Calculated properties

AM05 run on CsCdInTe3 (C2/c, no. 15) finished: lattice constant a = 12.684 Å, lattice constant b = 12.686 Å, lattice constant c = 24.620 Å, cell angle β = 97.41 degrees